Calculated properties

At the RPBE//rev-vdW-DF2 level, the reaction Ru(Me-amd)2(CO)2* → Ru(Me-amd)(CO)2* + Me-amd* on Ru(0001) precovered with 5.7 NH per nm² (1.59 nm² cell, Me-amd: N,N'-dimethylacetamidinate) (remark: the clean surface was searched harder than the layer; it binds differently on the clean surface) shows a TS energy shift, covered minus clean surface, gas-referenced of 2.33 eV. According to optB88-vdW//rev-vdW-DF2, the fragmentation of surface-bound SiH3CH3 into CH3 and SiH3 adsorbates on Si-terminated NbSi2(10-12) after preadsorption of 16.9 × 10¹⁴ Nb atoms/cm² (in-plane cell area 1.53 nm²) (remark: the same calculation in rev-vdW-DF2 missed its lab check on clean surfaces' barriers; the surface itself rearranges; the layer rearranges into a lower form than its reference; the layer is metastable; the clean surface was searched harder than the layer; only an estimate, as no saddle converged) has a TS energy shift, covered minus clean surface, gas-referenced of -2.21 eV. According to optB88-vdW//rev-vdW-DF2, on-surface decomposition of Mo(N(CH3)2)4* to Mo(N(CH3)2)3* and N(CH3)2* on Mo(110) with an Zn coverage of 14.3 per nm² (in-plane cell area 1.75 nm²) (remark: the same calculation in rev-vdW-DF2 missed its lab check on clean surfaces' barriers; DFT didn't follow the whole path; it binds differently on the clean surface) has a TS energy shift, covered minus clean surface, gas-referenced of 3.69 eV. At the rev-vdW-DF2 level, the reaction HCOOH* → CHOH* + O* on Rh(111) precovered with 1.9 (MeCp) per nm² (1.57 nm² cell) (remark: this method missed its lab check on clean surfaces' barriers; the clean surface's cell may differ in width) shows a TS energy shift, covered minus clean surface, gas-referenced of 0.01 eV. At the RPBE//rev-vdW-DF2 level, Si3H8* + Cl* → SiH3SiH2SiH2* + HCl* over the Ni/Si-terminated (111) face of NiSi at an initial Cl coverage of 6.9 nm⁻² (in-plane cell area 1.16 nm²) (remark: the surface itself rearranges; it binds differently on the clean surface) shows a TS energy shift, covered minus clean surface, gas-referenced of 1.44 eV. According to r2SCAN+rVV10//rev-vdW-DF2, the surface step HCOOH* → HCO* + OH* on Ir (111) precovered by 1.9 (EtCp) per nm² (in-plane cell area 1.61 nm²) (remark: the same calculation in rev-vdW-DF2 missed its lab check on clean surfaces' barriers; it binds differently on the clean surface; the clean surface's cell may differ in width) has a TS energy shift, covered minus clean surface, gas-referenced of 0.06 eV. According to rev-vdW-DF2, the reaction Pt(CH3)3(Cp)* → Pt(cyclo[CCHCHCHCH])(CH3)3* + H* on Si-terminated PtSi(011) (axes b < a < c) precovered with 5.7 Cl per nm² (in-plane cell area 1.58 nm²) (remark: this method missed its lab check on clean surfaces' barriers; the surface itself rearranges; the layer rearranges into a higher form than its reference, and a lower one may exist; it binds differently on the clean surface) has a TS energy shift, covered minus clean surface, gas-referenced of 1.08 eV. According to optB88-vdW//rev-vdW-DF2, the reaction Ti(N(CH3)2)3(Cp)* → Ti(CH3NCH2)(N(CH3)2)2(Cp)* + H* on Si-terminated C54-TiSi2(111) precovered with 17.6 Ti per nm² (1.82 nm² cell) (remark: the same calculation in rev-vdW-DF2 missed its lab check on clean surfaces' barriers; the program warned about an electronic state; it binds differently on the clean surface) has a TS energy shift, covered minus clean surface, gas-referenced of -2.94 eV.